Computed values

When a surface Mg atom (bonded to 5 O, and to O of the adsorbate; level with the adsorbate-free surface's top heavy atom; one of 3 alike) beside intact adsorbed Mo(CO)6 on clean (100) surface of MgO (adsorbed at an areal density of 0.71/nm²) is calculated with PBEsol ΔSCF on r2SCAN+rVV10 geometries (remark: its lab check passed, but had no case like this; a bond of the surface opens), the XPS chemical shift of Mg 2p3/2 from the substrate component is 0.66 eV.